Simulation summary

Formula	Symmetry	Case	Method	Result
CuC2N3	Cmcm	Zn on Cu's site	HSE06	(0/1+) donor level above the valence band 2.66 eV; (0/1+) donor level below the conduction band 0.74 eV; (1-/0) acceptor level above the valence band 3.01 eV; (1-/0) acceptor level below the conduction band 0.40 eV
FeGe2 (10-1) surface	No. 12	Ge-terminated, with Ge and Fe beneath	r2SCAN	work function Φ 4.6 eV